{"formula": "β-Zn2P2O7", "sg": "C2/m", "measured": "Zn2P2O7 (C2/c): formation enthalpy = -600 kcal/mol (single crystal, 298.15 K)", "xc": "GAM", "formation energy [eV/atom]": -1.87}
{"formula": "monoclinic K2ThI2Br4", "sg": "C2/m", "xc": "r2SCAN+D3(BJ)", "formation energy [eV/atom]": -2.05}
{"formula": "Mo2BC", "sg": "Amm2", "xc": "HSE06 hybrid DFT", "formation energy [eV/atom]": 0.09}
{"formula": "Mg6CdZn", "sg": "I4/mmm", "xc": "r2SCAN meta-GGA", "formation energy [eV/atom]": -0.02}
{"formula": "Ni4InSn7", "sg": "Amm2", "xc": "DFT (PBEsol)", "formation energy [eV/atom]": -0.20}
{"formula": "orthorhombic FeAs2", "sg": "Pnnm", "measured": "formation enthalpy = -44 kJ/mol (orthorhombic)", "xc": "DFT (PBEsol)", "formation energy [eV/atom]": -0.35}
{"formula": "monoclinic Cs2ThSnS4", "sg": "P2/m", "xc": "HSE06 hybrid DFT", "remark": "doubtful: it includes the strain energy of another functional's geometry", "formation energy [eV/atom]": -1.46}
{"formula": "Sn4HgSeTe4", "sg": "R3m", "xc": "r2SCAN meta-GGA", "formation energy [eV/atom]": -0.24}
{"formula": "HfTiGe", "sg": "I4/mmm", "xc": "vdW-DF2", "remark": "doubtful: it includes the strain energy of another functional's geometry", "formation energy [eV/atom]": -0.43}
{"formula": "W2Mo2Te5Se3", "sg": "Pm", "xc": "rev-vdW-DF2", "formation energy [eV/atom]": -0.24}
{"formula": "cubic Sc2RhZn", "sg": "Fm-3m", "xc": "HSE06 hybrid DFT", "formation energy [eV/atom]": -0.78}
{"formula": "hexagonal KLiS", "sg": "P-6m2", "xc": "PET-MAD-S 1.6+D3(BJ) (machine-learned potential)", "formation energy [eV/atom]": -1.45}